Crystal	Space group	Method	Result
Y3Ir	Pnma	r²SCAN	interband ε_2 at 0.5 eV 73; interband ε_2 at 0.75 eV 42; interband ε_2 at 1 eV 30; interband ε_2 at 1.25 eV 21; interband ε_2 at 1.5 eV 20; interband ε_2 at 2 eV 15
Mg4Ag5Sn	P4/mmm	r²SCAN	interband ε_2 at 3 eV 6.4; interband ε_2 at 5 eV 2.4
TiCoNiGa	No. 216	r²SCAN	interband ε_2 at 3 eV 22; interband ε_2 at 5 eV 10
Sc2PdAl	No. 123	r²SCAN	interband ε_2 at 0.5 eV 33; interband ε_2 at 0.75 eV 35; interband ε_2 at 1 eV 38; interband ε_2 at 1.25 eV 30; interband ε_2 at 1.5 eV 20; interband ε_2 at 2 eV 16
Sc2Po3	C2/m	r2SCAN+rVV10	interband ε_2 at 3 eV 10; interband ε_2 at 5 eV 7.8
TbNiC2	No. 38	r²SCAN	interband ε_2 at 3 eV 9.4; interband ε_2 at 5 eV 5.5
Ca2As	No. 139	r2SCAN+rVV10	interband ε_2 at 0.5 eV 2.9; interband ε_2 at 0.75 eV 3.0; interband ε_2 at 1 eV 2.8; interband ε_2 at 1.25 eV 3.0; interband ε_2 at 1.5 eV 4.1; interband ε_2 at 2 eV 4.7
La2TaIr4Si3	No. 115	r²SCAN	interband ε_2 at 3 eV 15; interband ε_2 at 5 eV 12